Simulation summary

amorphous InGaZnO4 of low density (5.24 g/cm³), O atom (bonded to 1 In and 2 Ga; 2.97 Å from the defect) at an O vacancy holding two H (charge +2; as one H on metal and a hydroxyl; the missing O was bonded to 2 Ga and 1 Zn; nearest metals Ga at 1.7 Å, Ga at 1.9 Å, In at 4.0 Å, Ga at 4.0 Å and Zn at 4.2 Å) by LAK on r²SCAN geometries (remark: such values missed their lab check; a learned potential made the glass) → oxygen-17 quadrupolar coupling C_Q 4.39 MHz